Calculated properties

At the PBEsol level, orthorhombic Pb<sub>2</sub>MgS<sub>3</sub> (space group Immm) shows an electron effective mass of 0.24 m_e.

At the PBEsol level, tetragonal ZnSr<sub>2</sub>O<sub>2</sub>ClBr (space group I4mm) shows an electron effective mass of 0.34 m_e.

At the HSE06+D3(BJ) level, trigonal Ga<sub>2</sub>AlP<sub>3</sub>Ge<sub>3</sub>S<sub>3</sub> (space group P31m) shows an electron effective mass of 0.40 m_e.

At the MN15-L level, monoclinic Hg<sub>2</sub>Mg<sub>2</sub>SeS<sub>3</sub> (space group Pm) shows an electron effective mass of 0.20 m_e.